Calculated properties

With r2SCAN, we obtain for La6FeGe2 (P-62m) a La 5d PDOS at EF (states/eV/La atom) of 0.75, a La 4f PDOS at EF (states/eV/La atom) of 0.099, a Fe 3d PDOS at EF (states/eV/Fe atom) of 0.52, a Ge 4s PDOS at EF (states/eV/Ge atom) of 0.012 and a Ge 4p PDOS at EF (states/eV/Ge atom) of 0.16. With r2SCAN, we obtain for Ag₆AlF₈ (P3̄m1) a mean Bader basin volume V_Bader of Ag of 19.1 Å³, a mean Bader basin volume V_Bader of Al of 3.0 Å³ and a mean Bader basin volume V_Bader of F of 13.1 Å³. With r2SCAN, we obtain for Y₃MnFe₈ (R3m) a principal EFG component Vzz at the Mn site of -0.39 ×10²¹ V/m², a (Vxx − Vyy)/Vzz at the Mn site of 0.00, a size of the Mn NMR quadrupolar coupling CQ of 3.14 MHz and a maximum manganese nuclear quadrupole resonance (NQR) frequency of 0.942 MHz. With r2SCAN, we obtain for SrPt2Cu3 (P6/mmm) a width of the hyperbolic region of 0.00 eV and a ⟨ε2^inter⟩ (800–2500 nm) of 29. Calculations on Ba₃PtIn₃Sn₂ (P6̄2m) with r2SCAN yield a reflectance at 450 nm of 53 %, a reflectance at 550 nm of 53 %, a reflectance at 633 nm of 55 % and a reflectance at 650 nm of 57 %. With r2SCAN, we obtain for FrRbAg₂F₅ (P4/mmm) a minimum silver–fluorine bond distance d_min of 2.21 Å, a minimum rubidium–fluorine bond distance d_min of 2.84 Å and a minimum francium–fluorine bond distance d_min of 3.11 Å. Calculations on Sn-119 Moessbauer spectrometry of Hf₂Pd₉Sn (P4/mmm) with r2SCAN yield an isomer shift at Sn nuclei (CaSnO₃ or SnO₂ standard) of 1.73 mm/s, a Sn quadrupole splitting of -0.13 mm/s, a principal EFG component Vzz at the Sn site of 1.56 ×10²¹ V/m² and a (Vxx − Vyy)/Vzz at the Sn site of 0.00. Calculations on TaW₈ (I4/mmm) with r2SCAN yield a free-carrier plasma frequency of 6.20 eV, a vF,rms of 8.04 ×10⁵ m/s, a bulk resistivity × electron mean free path of 11.0 ×10⁻¹⁶ Ω m², a minimum plasma frequency of 6.05 eV, a largest principal plasma frequency of 6.49 eV and a best-axis ρλ of 9.91 ×10⁻¹⁶ Ω m².